CuAsN2 (space group I-42d, tetragonal), on the lattice of CuPN2 / DFT-r2SCAN / average distance from each atom to its closest neighbor: 1.799 angstrom / As-site bond length averaged over the 4 nearest neighbours: 1.747 angstrom